Compound	Space group	Method	Remark	ΔHf [eV/atom]
Ba2Zn3	R-3m	DFT (PBEsol)	-	-0.07
Cr2Ni2PdPt	P4/mmm	PET-OMat-S (machine-learned potential)	not the ground state	0.04
Ag2BaGeSSe3	Cm	DFT (LDA)	doubtful: it includes the strain energy of another functional's geometry	-0.69
Ni5S2Ti	I4/mmm	MACE-MPA-0 (machine-learned potential)	doubtful: it includes the strain energy of another functional's geometry	-0.41
CdFePt2	P4/mmm	DFT (LDA)	doubtful: it includes the strain energy of another functional's geometry	-0.23
BeMg2Se2Te	P3m1	DFT (LDA)	doubtful: it includes the strain energy of another functional's geometry	-0.93
O7SrTi2Zr	C2	r2SCAN-L	-	-3.35
AuPd2V	P4/mmm	DFT (PBEsol)	-	-0.22
Sr4Ir4Ga2SiGe	I4mm	optB88-vdW	doubtful: it includes the strain energy of another functional's geometry	-0.66
Ta4V5	I4/mmm	PET-OMAD-S (machine-learned potential)	-	0.02
B5InP3Sb3	P3m1	PET-OMat-S (machine-learned potential)	-	0.13
Hf2RhZn3	P4mm	DFT (r2SCAN)	-	-0.35